Simulation summary

Within MS-B86bl, TaSi5C6 in P3m1 is found to have a mean atomic volume of 11.1 Å^3/atom.

YCuO2 in C2/m was studied in SevenNet-0+D3(BJ) (machine-learned potential), where its mean atomic volume equals 15.4 Å^3/atom.